Relaxed structures from a DFT study of SiH2CH3 adsorbed on Pt(111)

They can include metastable forms and reference structures, such as a clean host or a free molecule. Learned potentials proposed many of the starting structures, and made any amorphous part.

A slab (CH5Pt76Si), relaxed in rev-vdW-DF2 with the first 38 atoms held:
83
Lattice="12.1874 0 0 -6.0937 10.5546 0 0 0 25" pbc="T T F"
Pt 0 0 6
Pt 4.811 0.555 6
Pt 9.622 1.111 6
Pt 2.245 1.667 6
Pt 7.056 2.222 6
Pt -0.321 2.777 6
Pt 4.49 3.333 6
Pt 9.301 3.889 6
Pt 1.924 4.444 6
Pt 6.735 5 6
Pt -0.641 5.555 6
Pt 4.169 6.111 6
Pt -3.207 6.666 6
Pt 1.604 7.222 6
Pt 6.414 7.777 6
Pt -0.962 8.333 6
Pt 3.849 8.888 6
Pt -3.528 9.444 6
Pt 1.283 9.999 6
Pt 3.207 0.37 8.283
Pt 8.018 0.926 8.283
Pt 0.641 1.481 8.283
Pt 5.452 2.037 8.283
Pt 10.263 2.592 8.283
Pt 2.886 3.148 8.283
Pt 7.697 3.703 8.283
Pt 0.321 4.259 8.283
Pt 5.132 4.814 8.283
Pt -2.245 5.37 8.283
Pt 2.566 5.925 8.283
Pt 7.377 6.481 8.283
Pt 0 7.036 8.283
Pt 4.811 7.592 8.283
Pt -2.566 8.147 8.283
Pt 2.245 8.703 8.283
Pt -5.132 9.258 8.283
Pt -0.321 9.814 8.283
Pt 4.49 10.369 8.283
Pt 1.605 0.182 10.541
Pt 11.222 1.293 10.541
Pt 3.856 1.844 10.541
Pt 8.661 2.405 10.544
Pt 1.286 2.961 10.54
Pt 6.099 3.509 10.542
Pt -1.28 4.074 10.542
Pt 3.532 4.625 10.542
Pt 8.343 5.184 10.541
Pt 0.967 5.744 10.543
Pt 5.774 6.292 10.542
Pt -1.595 6.854 10.542
Pt 3.209 7.406 10.543
Pt -4.168 7.961 10.542
Pt 5.447 9.073 10.54
Pt -1.919 9.626 10.545
Pt 6.425 0.728 10.563
Pt 0.651 8.529 10.562
Pt 2.873 10.181 10.566
Pt 0.008 0.008 12.835
Pt 4.814 0.569 12.837
Pt 9.634 1.121 12.835
Pt 2.25 1.675 12.833
Pt 7.062 2.236 12.839
Pt -0.312 2.786 12.835
Pt 4.497 3.342 12.835
Pt 9.308 3.897 12.837
Pt 1.931 4.449 12.835
Pt 6.743 5.009 12.834
Pt -0.635 5.561 12.836
Pt 4.176 6.118 12.835
Pt -3.201 6.675 12.833
Pt 1.611 7.224 12.838
Pt 6.424 7.784 12.834
Pt -0.955 8.334 12.838
Pt 3.862 8.894 12.834
Pt -3.52 9.452 12.835
Pt 1.288 10.008 12.985
Si 1.123 10.012 15.326
H 6.379 0.628 15.749
H 0.408 8.764 15.752
H 9.437 0.465 15.867
H 3.435 9.239 15.864
C 2.811 10.099 16.149
H 2.678 10.089 17.243

A slab (CH5Pt76Si), relaxed in rev-vdW-DF2 with the first 38 atoms held:
83
Lattice="12.1874 0 0 -6.0937 10.5546 0 0 0 25" pbc="T T F"
Pt 0 0 6
Pt 4.811 0.555 6
Pt 9.622 1.111 6
Pt 2.245 1.667 6
Pt 7.056 2.222 6
Pt -0.321 2.777 6
Pt 4.49 3.333 6
Pt 9.301 3.889 6
Pt 1.924 4.444 6
Pt 6.735 5 6
Pt -0.641 5.555 6
Pt 4.169 6.111 6
Pt -3.207 6.666 6
Pt 1.604 7.222 6
Pt 6.414 7.777 6
Pt -0.962 8.333 6
Pt 3.849 8.888 6
Pt -3.528 9.444 6
Pt 1.283 9.999 6
Pt 3.207 0.37 8.283
Pt 8.018 0.926 8.283
Pt 0.641 1.481 8.283
Pt 5.452 2.037 8.283
Pt 10.263 2.592 8.283
Pt 2.886 3.148 8.283
Pt 7.697 3.703 8.283
Pt 0.321 4.259 8.283
Pt 5.132 4.814 8.283
Pt -2.245 5.37 8.283
Pt 2.566 5.925 8.283
Pt 7.377 6.481 8.283
Pt 0 7.036 8.283
Pt 4.811 7.592 8.283
Pt -2.566 8.147 8.283
Pt 2.245 8.703 8.283
Pt -5.132 9.258 8.283
Pt -0.321 9.814 8.283
Pt 4.49 10.369 8.283
Pt 1.608 0.184 10.541
Pt 6.42 0.746 10.541
Pt 11.228 1.292 10.541
Pt 3.858 1.855 10.541
Pt 8.662 2.407 10.543
Pt 1.285 2.961 10.542
Pt -1.287 4.073 10.542
Pt 3.534 4.627 10.543
Pt 0.964 5.737 10.541
Pt -1.607 6.848 10.542
Pt 3.216 7.399 10.542
Pt -4.166 7.96 10.545
Pt 0.645 8.516 10.54
Pt 5.458 9.064 10.541
Pt -1.92 9.63 10.542
Pt 2.89 10.18 10.541
Pt 6.105 3.533 10.564
Pt 8.33 5.183 10.563
Pt 5.785 6.283 10.564
Pt 0.01 0.009 12.833
Pt 4.82 0.563 12.836
Pt 9.63 1.119 12.835
Pt 2.253 1.675 12.834
Pt 7.064 2.224 12.834
Pt -0.31 2.784 12.833
Pt 4.498 3.337 12.836
Pt 9.315 3.894 12.838
Pt 1.934 4.453 12.835
Pt -0.63 5.562 12.834
Pt 4.174 6.121 12.839
Pt -3.192 6.675 12.838
Pt 1.61 7.231 12.833
Pt 6.418 7.792 12.838
Pt -0.952 8.342 12.834
Pt 3.856 8.897 12.834
Pt -3.518 9.453 12.836
Pt 1.292 10.005 12.835
Pt 6.745 5.01 12.985
Si 6.836 5.178 15.324
H 8.244 5.503 15.728
H 5.968 6.323 15.754
H 6.909 2.742 15.878
H 5.234 3.353 15.908
C 6.276 3.594 16.166
H 6.344 3.729 17.258

A slab (CH5Pt76Si), relaxed in rev-vdW-DF2 with the first 38 atoms held:
83
Lattice="12.1874 0 0 -6.0937 10.5546 0 0 0 25" pbc="T T F"
Pt 0 0 6
Pt 4.811 0.555 6
Pt 9.622 1.111 6
Pt 2.245 1.667 6
Pt 7.056 2.222 6
Pt -0.321 2.777 6
Pt 4.49 3.333 6
Pt 9.301 3.889 6
Pt 1.924 4.444 6
Pt 6.735 5 6
Pt -0.641 5.555 6
Pt 4.169 6.111 6
Pt -3.207 6.666 6
Pt 1.604 7.222 6
Pt 6.414 7.777 6
Pt -0.962 8.333 6
Pt 3.849 8.888 6
Pt -3.528 9.444 6
Pt 1.283 9.999 6
Pt 3.207 0.37 8.283
Pt 8.018 0.926 8.283
Pt 0.641 1.481 8.283
Pt 5.452 2.037 8.283
Pt 10.263 2.592 8.283
Pt 2.886 3.148 8.283
Pt 7.697 3.703 8.283
Pt 0.321 4.259 8.283
Pt 5.132 4.814 8.283
Pt -2.245 5.37 8.283
Pt 2.566 5.925 8.283
Pt 7.377 6.481 8.283
Pt 0 7.036 8.283
Pt 4.811 7.592 8.283
Pt -2.566 8.147 8.283
Pt 2.245 8.703 8.283
Pt -5.132 9.258 8.283
Pt -0.321 9.814 8.283
Pt 4.49 10.369 8.283
Pt 1.607 0.185 10.542
Pt 6.418 0.736 10.541
Pt 11.229 1.294 10.541
Pt 3.854 1.856 10.542
Pt 8.661 2.403 10.541
Pt 1.291 2.966 10.542
Pt 6.096 3.517 10.544
Pt -1.281 4.072 10.541
Pt 8.334 5.184 10.541
Pt 0.967 5.737 10.543
Pt -1.602 6.848 10.541
Pt -4.173 7.959 10.542
Pt 0.65 8.51 10.54
Pt 5.455 9.07 10.544
Pt -1.921 9.626 10.54
Pt 2.892 10.174 10.54
Pt 3.538 4.64 10.562
Pt 5.763 6.292 10.564
Pt 3.221 7.39 10.566
Pt 0.008 0.007 12.836
Pt 4.82 0.56 12.834
Pt 9.63 1.12 12.834
Pt 2.252 1.672 12.836
Pt 7.064 2.228 12.835
Pt -0.314 2.785 12.833
Pt 4.495 3.334 12.838
Pt 9.31 3.894 12.832
Pt 1.931 4.447 12.838
Pt 6.75 5.007 12.838
Pt -0.633 5.563 12.835
Pt -3.197 6.674 12.834
Pt 1.607 7.231 12.834
Pt 6.426 7.786 12.838
Pt -0.957 8.341 12.833
Pt 3.854 8.901 12.836
Pt -3.519 9.452 12.834
Pt 1.291 10.006 12.834
Pt 4.179 6.116 12.987
Si 4.275 5.992 15.329
H 3.847 4.619 15.752
H 5.7 6.175 15.758
H 2.132 7.16 15.869
H 3.5 8.304 15.881
C 3.187 7.285 16.153
H 3.271 7.174 17.247

A slab (CH5Pt76Si), relaxed in rev-vdW-DF2 with the first 38 atoms held:
83
Lattice="12.1874 0 0 -6.0937 10.5546 0 0 0 25" pbc="T T F"
Pt 0 0 6
Pt 4.811 0.555 6
Pt 9.622 1.111 6
Pt 2.245 1.667 6
Pt 7.056 2.222 6
Pt -0.321 2.777 6
Pt 4.49 3.333 6
Pt 9.301 3.889 6
Pt 1.924 4.444 6
Pt 6.735 5 6
Pt -0.641 5.555 6
Pt 4.169 6.111 6
Pt -3.207 6.666 6
Pt 1.604 7.222 6
Pt 6.414 7.777 6
Pt -0.962 8.333 6
Pt 3.849 8.888 6
Pt -3.528 9.444 6
Pt 1.283 9.999 6
Pt 3.207 0.37 8.283
Pt 8.018 0.926 8.283
Pt 0.641 1.481 8.283
Pt 5.452 2.037 8.283
Pt 10.263 2.592 8.283
Pt 2.886 3.148 8.283
Pt 7.697 3.703 8.283
Pt 0.321 4.259 8.283
Pt 5.132 4.814 8.283
Pt -2.245 5.37 8.283
Pt 2.566 5.925 8.283
Pt 7.377 6.481 8.283
Pt 0 7.036 8.283
Pt 4.811 7.592 8.283
Pt -2.566 8.147 8.283
Pt 2.245 8.703 8.283
Pt -5.132 9.258 8.283
Pt -0.321 9.814 8.283
Pt 4.49 10.369 8.283
Pt 1.608 0.181 10.541
Pt 6.419 0.74 10.541
Pt 11.231 1.3 10.542
Pt 3.851 1.848 10.541
Pt 8.668 2.411 10.542
Pt 1.286 2.962 10.544
Pt 6.096 3.517 10.541
Pt 3.524 4.629 10.541
Pt 8.345 5.182 10.543
Pt 5.775 6.293 10.541
Pt 3.205 7.404 10.542
Pt -4.16 7.954 10.541
Pt 0.645 8.515 10.543
Pt 5.456 9.071 10.54
Pt -1.919 9.62 10.54
Pt 2.891 10.185 10.542
Pt -1.272 4.085 10.562
Pt 0.952 5.737 10.564
Pt -1.589 6.835 10.566
Pt 0.009 0.006 12.835
Pt 4.82 0.565 12.834
Pt 9.629 1.118 12.836
Pt 2.254 1.673 12.835
Pt 7.064 2.231 12.833
Pt -0.314 2.779 12.837
Pt 4.501 3.339 12.833
Pt 9.309 3.894 12.838
Pt 1.941 4.452 12.838
Pt 6.745 5.008 12.835
Pt 4.181 6.119 12.834
Pt -3.202 6.677 12.836
Pt 1.617 7.232 12.838
Pt 6.421 7.787 12.834
Pt -0.955 8.347 12.834
Pt 3.858 8.897 12.834
Pt -3.52 9.451 12.834
Pt 1.292 10.008 12.836
Pt -0.63 5.561 12.987
Si -0.533 5.442 15.329
H 0.907 5.428 15.748
H -1.144 4.143 15.763
H -2.494 6.886 15.883
H -0.989 7.843 15.861
C -1.427 6.876 16.151
H -1.34 6.767 17.245
